Computed values

trigonal Se8Sn3Ta (space group P-3m1, No. 164), with the lattice vectors of TaSn3S8 by DFT-LDA → calculated Eg 0.0 eV
cubic BeLi2Si (space group F-43m, No. 216) by HSE06 hybrid DFT → calculated Eg 0.8 eV
beta-tungsten, -2% uniaxial strain parallel to [111] by DFT (PBEsol) → calculated Eg 0.0 eV [expt.: unstrained W (β, Pm-3n): band gap = 0 eV (a metal, no gap)]
NbCrMo2C2N2 (space group P-3m1), +3% uniaxial strain along [11-20] by DFT (PBEsol) → calculated Eg 0.0 eV
pyrite-type nickel(II) fluoride, up-up-down-down antiferromagnetic order by DD-RSH-CAM → calculated Eg 8.8 eV [expt.: NiF2 (P42/mnm): band gap = 9.0 eV]
monoclinic C8H18N2O4 (space group C2/m, No. 12), at 6 gigapascals by HSE06+D3(BJ) → calculated Eg 6.5 eV
cubic O3SrV, uniaxial strain ∥ [110]: +1.5%, transverse dimensions constant by DFT (PBEsol) → calculated Eg 0.0 eV
cubic AlCrHfRu (space group F-43m, No. 216), +2.4% biaxial (111) strain at constant perpendicular cell length by HSE06 hybrid DFT → calculated Eg 0.3 eV
trigonal As6GaIn5 (space group P3m1, No. 156) by r2SCAN meta-GGA → calculated Eg 0.0 eV
trigonal MoO2Si (space group P3m1, No. 156) by rev-vdW-DF2 → calculated Eg 0.0 eV
tetragonal TiZn3Zr2 (space group P4/mmm, No. 123) by PBEsol+DMFT → calculated Eg 0.0 eV
tetragonal Cd2CuScTe4 (space group I-42m, No. 121) by HSE06 hybrid DFT → calculated Eg 2.1 eV
CuHg2GaSe3S (space group P1) by HSE06 hybrid DFT → calculated Eg 0.6 eV
triclinic C20H16Br2 (space group P-1, No. 2), +0.75% (001) biaxial strain by HISS → calculated Eg 4.6 eV
orthorhombic RhTa (space group Pnma, No. 62) by r2SCAN meta-GGA → calculated Eg 0.0 eV [expt.: RhTa (phase not stated): band gap = 0 eV (a metal, no gap)]
rhombohedral Ga3Sn2 (space group R-3m, No. 166) by HSE06 hybrid DFT → calculated Eg 0.0 eV
monoclinic AgCd4Cu (space group C2/m, No. 12) by DFT (PBEsol) → calculated Eg 0.0 eV
hexagonal AsHfPTi (space group P6_3mc, No. 186) by LDA+SOC → calculated Eg 0.0 eV
orthorhombic NbTa2W5 (space group Amm2, No. 38) by HSE06 hybrid DFT → calculated Eg 0.0 eV
monoclinic BaO5TiZr (space group C2/c, No. 15), with the lattice vectors of BaZrGeO5 by N12-SX → calculated Eg 5.3 eV
orthorhombic Al4Co4TaTi3 (space group Pmm2, No. 25), +1% (001) biaxial strain by OFR2 → calculated Eg 0.0 eV
trigonal BaFeO8S2 (space group P-3m1, No. 164), +0.75% uniaxial strain parallel to [0001] by HSE06 hybrid DFT → calculated Eg 3.8 eV
monoclinic Bi4CaO8Sr (space group Cm, No. 8) by DFT-LDA → calculated Eg 2.5 eV
tetragonal AgNi2Pt2Ru3 (space group I4mm, No. 107) by HISS → calculated Eg 0.0 eV
monoclinic CrMg2N3 (space group C2/c, No. 15) by HSE06 hybrid DFT → calculated Eg 1.2 eV
triclinic C8H7BrO2 (space group P-1, No. 2), -2% (001) biaxial strain by HSE06+D3(BJ) → calculated Eg 3.3 eV
monoclinic BGa2Mn2Y2 (space group C2/m, No. 12), +0.5% (100) biaxial strain by AM05 → calculated Eg 0.0 eV
orthorhombic CoPt2W (space group Cmcm, No. 63) by MS1 → calculated Eg 0.0 eV
tetragonal AlBiHfPt2Zr (space group I-4, No. 82) by revPBE0 → calculated Eg 1.9 eV
C2H8FNOGe (space group P-1), at 4.5 GPa by DD-r2SCANH → calculated Eg 8.0 eV
orthorhombic FeMo6Nb8Ni (space group Fmmm, No. 69), at 9 gigapascals by DFT (PBEsol) → calculated Eg 0.0 eV
triclinic Al2As5B2In (space group P1, No. 1), 37% unlike-species pairs, Cm ordering by HSE06 hybrid DFT → calculated Eg 0.8 eV